Calculated properties

formula; symmetry; case; functional; lowest optical phonon frequency at Γ (imaginary shown as negative) [1/cm]
Pb3Sn3STe5; Pmmm; -; PET-OMAD-S (machine-learned potential); -67.69
WCoGe2Si2; P4/mmm; -; PBEsol; 95.10
β-Sn3N4; -; -; PBEsol; 35.21
KNi2Se2; I4/mmm; (001) biaxial strain, ε = +1%; PET-MAD-S 1.6 (machine-learned potential); -43.91
In4NP2Sb; P-4m2; -; PET-OMat-S (machine-learned potential); 38.26
ZnGeTe2; R-3m; -; LDA; 44.49
AgO4I; I-42m; (001) biaxial strain, ε = -2%; PBE+D3(BJ); 61.48
Ga4AlIn3As8; R3m; -; LDA; 39.58
YGaAl2N4; P3m1; -; PET-OMat-S (machine-learned potential); 66.75
tetragonal scheelite BiVO4; -; initial space group I41/a; PBE; 56.83
Al2PAs; P3m1; -; PBE; 62.62
RbNbO3; P4mm; -; PBE; 97.52
Zn3SeTe2; P3m1; -; PET-OMat-S+D3(BJ) (machine-learned potential); 25.62
TiCoCu2; P4mm; -; PBEsol; 157.3
Sc2Si3N4O3; P-42_1m; -; PBE; -110.7
MgZrTa2O8; Cm; -; SevenNet-0+D3(BJ) (machine-learned potential); 76.51